## wurtzite GaN (P63mc), Sb on Ga's site, charge +1, spin 1/2, about C3v symmetry, nucleus: Ga with 4 N at 1.93 to 1.97 Å, 5.16 Å from the atom with the most spin, mean of 3 alike
DD-PBE0 on HSE06 geometries results
remark: the isotropic part lacks core polarization
isotropic hf interaction constant a of ⁶⁹Ga: 3.83 MHz
⁶⁹Ga anisotropic hyperfine parameter b (A∥ = a + 2b): 2.35 MHz